First-principles data

NbCo₆Ti₅ [Cmmm]
functional: DFT (PBEsol)
longitudinal speed of sound in a polycrystal: 5.764 km/s
transverse speed of sound in a polycrystal: 2.515 km/s
elastic Debye temperature: 360.2 K

CoLi₇ [Fm3̄m]
functional: HSE12
remark: not the ground state; doubtful
longitudinal speed of sound in a polycrystal: 5.001 km/s
transverse speed of sound in a polycrystal: 2.802 km/s
elastic Debye temperature: 353.1 K

ordered Mg₀.₂₅Hg₀.₇₅S [P4̄3m]
functional: MACE-MPA-0 (machine-learned potential)
longitudinal speed of sound in a polycrystal: 3.452 km/s
transverse speed of sound in a polycrystal: 1.641 km/s
elastic Debye temperature: 185.3 K

ordered In₀.₂₅Ga₀.₅Al₀.₂₅Sb [Aem2]
functional: SevenNet-l3i5+D3(BJ) (machine-learned potential)
longitudinal speed of sound in a polycrystal: 3.464 km/s
transverse speed of sound in a polycrystal: 1.730 km/s
elastic Debye temperature: 186.1 K